DFT results

Q: What does DFT-r2SCAN give for RhPd (No. 156)?
A: The nearest neighbours (Rh–Rh) is 2.63 Å and the nearest neighbours (Pd–Pd) is 2.72 Å.

Q: What does DFT-r2SCAN give for CuInSb₂S₅ (No. 36)?
A: The energy above hull is 74 meV/atom, the cohesive energy is 3.29 eV/atom, the density is 4.82 g/cm³ and the formation energy with spin-orbit coupling is -0.373 eV/atom.

Q: What does DFT-HSE06 give for LiSrNp₂O₈ (No. 12)?
A: The calculated least direct gap is 2.35 eV.

Q: What does DFT-r2SCAN give for ScPd₈Te₂ (No. 71)?
A: The permittivity at 633 nm (ε1) is 2.5 and the permittivity at 633 nm (ε2) is 21.

Q: What does DFT-r2SCAN give for La₄RhSn (No. 11)?
A: The plasma frequency is 1.39 eV, the rms Fermi velocity is 1.94 ×10⁵ m/s, the resistivity times mean free path is 54.1 ×10⁻¹⁶ Ω m², the lowest plasma frequency is 1.27 eV, the highest plasma frequency is 1.55 eV and the resistivity times mean free path along best axis is 47.4 ×10⁻¹⁶ Ω m².

Q: What does DFT-r2SCAN give for Ca2Cu4AgGa3 (P-4m2)?
A: The formation energy is -0.26 eV/atom.

Task: estimate the DFT-r2SCAN result for Mg₄NiAg (No. 123).
Answer: mean Bader basin volume (Mg) 8.4 Å³, mean Bader basin volume (Ni) 37.0 Å³ and mean Bader basin volume (Ag) 36.6 Å³

Task: estimate the r²SCAN+U+rVV10 result for Rb₃LiCr₂Br₉ (No. 164).
Answer: net magnetic moment 0.47 μB/atom

Q: What does DFT-r2SCAN give for Ca₃MgO₄ (No. 123)?
A: The formation energy is -3.07 eV/atom.

Q: What does DFT-r2SCAN give for Nb₅GaGe₂ (No. 140)?
A: The quadrupole coupling size (Ge) is 37.5 MHz and the highest NQR line (Ge) is 6.14 MHz.

Q: What does r²SCAN+rVV10 give for Ba₂MgZrS₅ (No. 36)?
A: The elastic constant (C11) is 105 GPa, the elastic constant (C12) is 27.9 GPa, the elastic constant (C13) is 35.9 GPa, the elastic constant (C22) is 64.5 GPa, the elastic constant (C23) is 35.7 GPa and the elastic constant (C33) is 67.8 GPa.

Q: What does DFT-r2SCAN give for the 193Ir Mössbauer spectrum of Ni₁₂IrGe₃ (No. 123)?
A: The isomer shift against Ir metal (Ir) is 0.97 mm/s.